First-principles data

1. double perovskite Sr2AlTaO6 (Fm-3m), Bi substituting for Al, 1 in 4: DFT (LDA) (remark: doubtful: it includes the strain energy of another functional's geometry) substitution energy 9.10 eV